Crystal  Space group  Case  Theory  Remark  Result
the gas-phase oxidative addition Co(CO)2(NO) + HI → CoHI(CO)2(NO)  -  -  collision-limit rate theory on r²SCAN-D4//ωB97X-D3(BJ)  the same calculation in ωB97M-V missed its lab check on rates; no saddle was found, and the real rate may be far lower; spin-contaminated; one step's saddle wasn't found in DFT; may be far slower at low pressure; the path may end in a higher isomer of the product  upper bound on log10(k∞/cm³ molecule⁻¹ s⁻¹) at 100 °C -9.6; upper bound on log10(k∞/cm³ molecule⁻¹ s⁻¹) at 200 °C -9.5; upper bound on log10(k∞/cm³ molecule⁻¹ s⁻¹) at 300 °C -9.5; upper bound on log10(k∞/cm³ molecule⁻¹ s⁻¹) at 400 °C -9.4
hexagonal Zr5AlSb3  No. 193  r2SCAN structure  hybrid DFT (HSE06)  -  ⟨vF⟩ 3.83 ×10⁵ m/s
transition state of the gas-phase reaction Ru(C2H5)Cp(CO) + Si(NH2)4 → RuH(NHSi(NH2)3)(C2H5)Cp(CO)  -  singlet path; second reactant: a molecular model of an amino group; surface modeled: silicon nitride  ωB97X-D3(BJ)  -  distance between the H and N atoms of the bond being broken 1.66 Å; H-N Mayer bond order (breaking bond) 0.12; incipient Ru–H bond distance 1.57 Å; Mayer bond order of the forming Ru-H bond 0.71; incipient Ru–N bond distance 2.12 Å; Mayer bond order of the forming Ru-N bond 0.59
gallium zinc oxide (amorphous, 2 Ga per 1 Zn)  -  Ga atom (bonded to 5 O at 1.88 to 2.17 Å), defect-free, quenched sample 1  HSE06 on r²SCAN geometries  such values missed their lab check; a learned potential made the glass  gallium-71 quadrupolar coupling C_Q -12.0 MHz
reaction Ir(C2H4)* → Ir* + C2H4* on Ir(111) precovered with 3.9 CO per nm²  -  1.03 nm² cell  r²SCAN+rVV10//rev-vdW-DF2  this method puts whole depositions too far uphill  reaction energy with each species adsorbed separately 1.11 eV
vacancy-compensated Mg-doped wurtzite GaN (Mg on 12.5% of cation sites, vacancies on 4.17% of N sites)  -  stress-free, one quasi-random Ga42Mg6N46 cell, uniform polarization reversal through the layered hexagonal structure  DFT (r2SCAN)  not checked against measurements  energy barrier to polarisation reversal, ΔEb 364.8 meV per formula unit; energy of the switched state relative to the initial state, with the dopant sites unchanged 7.2 meV per formula unit
V_Si near the interface of 4H-SiC with SiO2 on both polar c-plane faces  -  1.3 Å into the 4H-SiC from interface 2, the C face, (000-1), of 4H-SiC against SiO2, at a site bonded to 4 C  hybrid DFT (HSE06)  one site in one model; a metastable level; the defect moves or rebonds away from this site; this method missed its lab check  Et − Ev (0/-1), a-SiO2 4.85 eV; thermodynamic transition level (0/-1), energy below the conduction band minimum of amorphous SiO2 2.63 eV
HfF4(100)  -  reaction Hf(hfac)2* + F* + Hhfac(g) → Hf(hfac)3* + HF(g) at a top Hf atom (originally bonded to 6 F), 1.52 nm² cell  HSE06-D3(BJ)//r²SCAN+rVV10  not checked against measurements; a state may be metastable; crowded by its periodic images  ligand uptake energy (negative = exothermic) 0.79 eV
Cu self-diffusion along the coincidence interface of Cu(111) with Mo(110)  -  matched at 10:8 surface cells, rotated by 5.3°, Mo strained by 0.3% and -1.7%  RPBE  the same calculation in r2SCAN missed its lab check; an idealized interface  total activation energy for diffusion along [-101] 1.37 eV; total activation energy for diffusion along [1-21] 1.54 eV; minimum activation energy over directions, referenced to bulk diffusion -0.32 eV
O at an interstitial site in amorphous In-Zn oxide (In:Zn = 1:2 at. ratio)  -  at a site where it rests at charge 0 as a peroxide ion, with O bonded to Zn at 1.97 Å, In at 2.09 Å, and O bonded to Zn at 2.06 Å, Zn at 2.12 Å, Zn at 2.18 Å, Fermi level at the conduction band minimum, against ½O2  HSE06 (relaxed in HSE06)  a learned potential made the glass; not checked against measurements, and a related check on crystals missed; one site in one model  defect formation energy E^f[X^q] for q = 0 0.74 eV; defect formation energy E^f[X^q] for q = -2 -0.14 eV
a-InGaZnO (In:Ga:Zn = 1:3:6)  -  Ga atom (bonded to 4 O; 3.52 Å from the defect) at an O vacancy holding two H (charge +2; as one H on metal and a hydroxyl; the missing O was bonded to 1 In, 1 Ga and 2 Zn; nearest metals Ga at 1.9 Å, Zn at 2.0 Å, Zn at 2.2 Å, In at 3.1 Å and Ga at 3.5 Å)  DFT (r2SCAN)  such values missed their lab check; a learned potential made the glass  gallium-71 quadrupolar coupling C_Q 20.8 MHz; asymmetry parameter of the nuclear quadrupole interaction 0.51
amorphous Si3N4 with 4.3 NH2 and 4.3 NH per 100 Å² of surface  -  reaction Ru(chd)(CO)3 → RuC9H8O3(NH2)* (in which the surface's Si-N bond parts, with what it took from the surface in brackets; Ru(chd)(CO)3 = tricarbonyl(1,3-cyclohexadiene)ruthenium) at a full inhibitor layer of acetic acid (bound by AcOH + NH2* → C2H3O2* + NH3; 4.3 per nm²), less one molecule per cell,, 1.16 nm² cell  ωB97M-V//r²SCAN+rVV10  not checked against measurements; its edge-sharing tetrahedra may be unusually reactive; one patch of a glass that a learned potential made; the slab has a lower form  TS energy relative to separated reactants 0.58 eV; activation barrier from the adsorbed state 1.47 eV; shift of the transition-state energy by the inhibitor, inhibited less uninhibited surface, each at its best site -0.39 eV; reaction energy before product desorption, relative to the separated reactants -0.81 eV
trigonal W2C  No. 162  Si interstitial migration  DFT (r2SCAN)  -  net atomic charge of Si from Bader analysis, lowest-energy state 0.50 e; magnetic moment of Si in the lowest-energy state 0.0 Bohr magnetons; ground-state relaxation volume 12.3 Å^3; shortest Si–C interatomic distance in the most stable configuration 1.94 Å; shortest Si–W interatomic distance in the most stable configuration 2.39 Å
a-InGaZnO (In:Ga:Zn = 1:1:4)  -  O atom (bonded to 2 In and 2 Zn; 2.77 Å from the defect) at an O vacancy (charge 0; the missing O was bonded to 1 In, 1 Ga and 1 Zn; nearest metals Ga at 1.4 Å, In at 1.8 Å, Zn at 2.5 Å, In at 3.5 Å and In at 3.5 Å)  LAK on r²SCAN geometries  such values missed their lab check; a learned potential made the glass  ¹⁷O quadrupolar coupling constant C_Q 2.99 MHz
zinc blende AlN with B on 8.33% of the cation sites  -  stress-free, one quasi-random Al44B4N48 cell  DFT (PBEsol)  not checked against measurements  energy referenced to the wurtzite polymorph 53.2 meV per formula unit
W(CO)6 on the fully Si–H terminated Si(111) surface  -  coverage 0.87 per nm², intact  r²SCAN+rVV10  -  E_def(surface) 0.00 eV; deformation energy of the adsorbate 0.00 eV; interaction energy between the distorted adsorbate and distorted surface -0.29 eV; E_ads,nl (nonlocal dispersion part of the adsorption energy) -0.26 eV